First-principles data

crystal; space group; case; method; calculated band gap [eV]
Cu2Ni3Sn2; C2/m; -0.75% biaxial strain in the (001) plane; r2SCAN; 0.00
rhombohedral LaFBr2; #160; -; HSE06+D3; 5.07
rhombohedral Al3Ga4As7; #146; -; revTPSS; 1.35
orthorhombic Pd2V; #71; (010) biaxial strain, ε∥ = +2%, ε⊥ = 0; r2SCAN; 0.00